{"compound": "reaction Ti(N(CH3)2)2(NH)Cl* → Ti(N(CH3)2)2(NH)* + Cl* on N/Ti-terminated TiN(100)", "method": "rev-vdW-DF2", "Ti-Cl distance in the transition state (breaking bond) [Å]": 3.99, "magnitude of the transition state's imaginary frequency (rigid slab) [cm-1]": 73, "net Bader charge on the adsorbate in the transition state [e]": -1.02, "zero-point correction to the forward barrier [eV]": -0.04}
{"compound": "reaction TiCl* + H* → Ti* + HCl* on Al-terminated Al3Ti(110)", "method": "rev-vdW-DF2", "Ti-Cl distance in the transition state (breaking bond) [Å]": 4.08, "Cl-H distance in the transition state (forming bond) [Å]": 1.33, "magnitude of the transition state's imaginary frequency (rigid slab) [cm-1]": 22, "net Bader charge on the adsorbate in the transition state [e]": 0.41, "zero-point correction to the forward barrier [eV]": -0.02}